DFT results

crystal & case & method & remark & result \\
\hline
non-crystalline InGaZnO$_{4}$ & O atom (bonded to 2 In, 1 Ga and 1 Zn at 1.94 to 2.20 Å), defect-free, melt-quenched sample 5 & r2SCAN & such values missed their lab check; a learned potential made the glass & ¹⁷O C_Q -2.03 MHz; EFG asymmetry parameter η 0.52 \\
non-crystalline In–Ga–Zn oxide with [In]:[Ga]:[Zn] = 3:1:2 & O atom (bonded to 3 In and 1 Ga at 2.04 to 2.22 Å), defect-free, melt-quenched sample 3 & r2SCAN & such values missed their lab check; a learned potential made the glass & ¹⁷O C_Q -2.26 MHz; EFG asymmetry parameter η 0.83 \\
amorphous Ga-Zn-O with Ga:Zn = 1:5 & O atom (bonded to 4 Zn; 3.13 Å from the defect) at an O vacancy holding two H (charge 0; as two H on metals; the missing O was bonded to 4 Zn; nearest metals Zn at 1.7 Å, Zn at 1.8 Å, Zn at 2.8 Å, Zn at 2.9 Å and Zn at 3.7 Å) & HSE06 on r²SCAN geometries & such values missed their lab check; a learned potential made the glass & ¹⁷O C_Q 1.87 MHz \\
amorphous In-Ga-Zn oxide (In:Ga:Zn = 2:2:1) & O atom (bonded to 2 In and 1 Ga; 2.99 Å from the defect) at interstitial H (charge -1; as H on metal; nearest metals Ga at 1.8 Å, Zn at 1.9 Å, In at 2.0 Å, Ga at 3.3 Å and Zn at 3.7 Å) & HSE06 on r²SCAN geometries & such values missed their lab check; a learned potential made the glass; usually not the lowest form at this charge & ¹⁷O C_Q 5.04 MHz \\
non-crystalline In–Ga–Zn oxide with [In]:[Ga]:[Zn] = 2:3:1 & O atom (bonded to 1 In and 2 Ga; 2.69 Å from the defect) at interstitial H (charge -1; as a hydroxyl; nearest metals Ga at 2.5 Å, In at 2.5 Å, Ga at 2.6 Å, Ga at 3.0 Å and Ga at 3.0 Å) & HSE06 on r²SCAN geometries & such values missed their lab check; a learned potential made the glass; it may ionize in a larger cell; metals trap two of the electrons, and in HSE06 such forms are almost never as stable as charge +1 & ¹⁷O C_Q 5.62 MHz \\
amorphous Ga-Zn oxide (Ga:Zn = 2:1) & O atom (bonded to 3 Ga at 1.83 to 1.91 Å), defect-free, quenched sample 1 & HSE06 on r²SCAN geometries & such values missed their lab check; a learned potential made the glass & ¹⁷O C_Q 5.22 MHz \\
amorphous In-Ga-Zn oxide (In:Ga:Zn = 4:2:3) & O atom (bonded to 1 In, 1 Ga and 1 Zn at 1.84 to 2.16 Å), defect-free, quenched sample 3 & LAK on r²SCAN geometries & such values missed their lab check; a learned potential made the glass & ¹⁷O C_Q 4.92 MHz \\
amorphous In-Zn oxide (In:Zn = 1:2) & O atom (bonded to 1 In and 3 Zn; 3.15 Å from the defect) at an O vacancy (charge +2; the missing O was bonded to 1 In and 3 Zn; nearest metals In at 2.3 Å, Zn at 2.4 Å, Zn at 2.5 Å, Zn at 2.7 Å and Zn at 3.3 Å) & r2SCAN & such values missed their lab check; a learned potential made the glass & ¹⁷O C_Q -1.94 MHz; EFG asymmetry parameter η 0.54 \\